First-principles data

With r2SCAN+rVV10, we obtain for h-BN (+0.75% uniaxial strain along [1-100]) a calculated band gap of 4.67 eV. As measured, unstrained BN (hexagonal, P63/mmc) has a band gap of 5.9 eV (direct).